Within rev-vdW-DF2, the band of the Si-O stretch of OH bonded to Ga and Si (one mode per cell) at the reacting site after the step O-SiMe3* + GaMe3 → O-GaMe2* + SiMe4 (earlier: SiMe3(NMe2) binds at O-H and loses NMe2 as HNMe2) on α-cristobalite SiO2(101) slab bearing 4.9 single silanols (≡Si-OH) per square nanometer of surface (lateral cell size 1.6 nm²) (remark: such values missed their lab check in r2SCAN+rVV10; the product may have lower forms) is found to have a harmonic frequency of 833 cm⁻¹.